| crystal | case | method | remark | result |
|---|---|---|---|---|
| interstitial H in amorphous Sn-Zn oxide (Sn:Zn = 1:1) | 155-atom sample no. 2, Fermi level at the conduction band minimum, against ½H2 | HSE06 (relaxed in HSE06) | a learned potential made the glass; the activation energy is too high, to judge by measurements on In-Ga-Zn oxides | formation energy of the most stable site plus percolation barrier for migration, charge +1 -0.05 eV |
| amorphous indium gallium zinc oxide with an atomic ratio of In:Ga:Zn = 1:4:1 | mean spectrum of 8 random O atoms, defect-free, melt-quenched sample 3, broadened by 1 eV, energy scale aligned to the experimental peak of ZnO | r2SCAN with a full core hole | such values missed their lab check; a learned potential made the glass | O K-edge onset energy (σ = 0.25 Mb) 532.32 eV; intensity-weighted mean energy of the O K-edge absorption (528–548 eV) 538.77 eV; E_peak (O K-edge XAS, peak 1 of 2) 535.4 eV; O K-edge photoabsorption peak location (no. 2 of 2) 538.5 eV |